DFT results

Crystal, Space group, Case, Functional, Remark, Result, measured
Ba₂MgS₂Br₂, "I4/mmm, No. 139", "biaxially strained by +2% in the (100) plane, cell otherwise fixed", DFT (LDA), -, computed bandgap 2.2 eV, -
Ba₂CN₂Br₂, "C2/m, No. 12", -, DFT (PBEsol), -, "minimum optical phonon frequency ω_min at the Γ point (imaginary modes negative) 61.02 cm-1; ε∞ (isotropic average) 3.503; n_avg (long-wavelength limit, mean over directions) 1.872", -
Pt₃Te₂, "R32, No. 155", -, DFT (r2SCAN), -, out-of-plane (c-axis) ρλ product 23.76 10⁻¹⁶ Ω m², -
Zr₄C₅, "I4/m, No. 87", -, hybrid DFT (HSE06), without LO-TO splitting, highest Γ-point phonon frequency 572 cm-1, -
Ti6Al2P, P-62m, -, HISS, -, computed bandgap 0.0 eV, -
YScCd, I4mm, -, HSEsol, -, minimum optical phonon frequency ω_min at the Γ point (imaginary modes negative) 117.1 cm-1, -
Pt₄Si₃Ge, "Pm, No. 6", -, DFT (PBEsol), -, average DOS within approximately ±0.4 eV of the Fermi level 0.248 states/eV per atom; modulus of rigidity (Hill average) 69.50 GPa; VRH Young's modulus 185.4 GPa; Γ-point frequency of the computational cell's topmost phonon branch 397.7 cm-1; ΔE_mix vs. Pnma PtSi and Pnma PtGe 4.063 meV per atom; VRH Poisson's ratio 0.334, -
ScAl3N4, R3m, +0.75% biaxial strain in the (0001) plane, HSEsol, -, "computed direct gap Eg,dir 4.372 eV", -
Ti₄CuC₂Sb, "P-6m2, No. 187", -, hybrid DFT (HSE06), doubtful: it includes the strain energy of another functional's geometry, heat of formation -0.6 eV/atom, -
Sc₂PbSb, "R-3m, No. 166", -, MACE-MPA-0 (machine-learned potential), -, compression modulus 58 GPa, -
VNb₂N₃, "Cm, No. 8", keeping the TaNb₂N₃ lattice, DFT (r2SCAN), -, average nearest-neighbour interatomic distance 2.194 Å; mean V-site bond distance (CN = 6) 2.212 Å, -
Ru₃Pt, "Pm-3m, No. 221", keeping the Fe₃Pt lattice, DFT (r2SCAN), -, minimum optical phonon frequency ω_min at the Γ point (imaginary modes negative) 156.3 cm-1, -
Sr₂LaTaO₆, "R-3, No. 148", -, CAM-B3LYP, -, elastic stiffness constant C33 199.8 GPa; elastic stiffness constant C44 46.02 GPa; VRH Poisson's ratio 0.318; longitudinal sound speed in the polycrystalline material 5.649 km s⁻¹; polycrystalline transverse sound velocity 2.921 km s⁻¹; Debye temperature ΘD from the average sound velocity 391.9 K, -
Y₃In, "P4/mmm, No. 123", -, PET-OMat-S (machine-learned potential), -, modulus of rigidity (Hill average) 21.43 GPa; VRH Young's modulus 55.25 GPa; elastic stiffness constant C11 66.03 GPa; elastic stiffness constant C12 22.09 GPa; elastic stiffness constant C13 40.97 GPa; elastic stiffness constant C33 54.02 GPa, -
BeZn₃S₄, "I-42m, No. 121", -, DFT (PBEsol), -, static relative permittivity 9, -
CaZrHf₂O₇, "C2, No. 5", -, DFT (LDA), -, computed bandgap 4.4 eV, -
TiNiCuAl, "F-43m, No. 216", -, DFT (r2SCAN), -, average DOS within approximately ±0.2 eV of the Fermi level 0.479 states/eV per atom; ⟨vF⟩ 3.291 10⁵ m/s; intraband plasma frequency ωp (isotropic average) 3.307 eV; orientationally averaged ρλ figure of merit 16.10 10⁻¹⁶ Ω m², -
Mg₃ZrIr₄, "Im-3m, No. 229", -, DFT (PBEsol), -, volume per atom 15 Å³ per atom, -
YTaC₂, "R-3m, No. 166", -, PET-OMat-S (machine-learned potential), -, minimum optical phonon frequency ω_min at the Γ point (imaginary modes negative) 121.1 cm-1, -
RuCuAl₄, "R-3m, No. 166", -, hybrid DFT (HSE06), -, average DOS within approximately ±0.2 eV of the Fermi level 0.300 states/eV per atom, -
ScNbO4, I41/a, -, DFT (PBEsol), -, effective mass of electrons 1.77 m0, -
Be₂MgCdSe₄, "I-4, No. 82", -, r2SCAN+rVV10+SOC, -, volume per atom 21 Å³ per atom, -
AgInTe₂, "I-42d, No. 122", at 0.5 GPa, DFT (r2SCAN), -, minimum optical phonon frequency ω_min at the Γ point (imaginary modes negative) 27.64 cm-1, -
PdP₂O₆, "Pmna, No. 53", "uniaxial [100] strain of +3%, laterally clamped", DFT (r2SCAN), -, minimum optical phonon frequency ω_min at the Γ point (imaginary modes negative) 52.77 cm-1, -
Cs2KRbAu4Se4, Imm2, +2% uniaxial strain along [100], DFT (PBEsol), -, volume per atom 34 Å³ per atom, -
MgAg2Se4, I41/a, -, r2SCAN+SOC, -, heat of formation -0.3 eV/atom, -
Cd₂Sn₂As₂BiSb, "C2, No. 5", at 2 GPa, r2SCAN+SOC, -, volume per atom 31 Å³ per atom, -
InGaAl2Sb4, Amm2, -, DFT (r2SCAN), -, effective mass of electrons 0.07 m0, -
tetragonal PbTiO3, P4mm, +0.75% shear strain between [001] and [100], rMS-RPBEl, -, "computed direct gap Eg,dir 3.023 eV", -
AgNbO₃, "P4mm, No. 99", -, hybrid DFT (HSE06), -, computed bandgap 2.8 eV, AgNbO3 (perovskite): band gap 2.7 eV (approximate value)
MnIn₂S₂Se₂, "P1, No. 1", keeping the MnGa₂S₂Se₂ lattice, hybrid DFT (HSE06), -, maximum atom-resolved spin moment 4.402 μ_B, -
HgSn4SeTe4, I4mm, on the lattice of PbSn4SeTe4, DFT (PBEsol), "doubtful: the cells may differ in a second way, such as a distortion that only some of them made, so their differences needn't come from the stated change; without LO-TO splitting", highest Γ-point phonon frequency 121 cm-1, -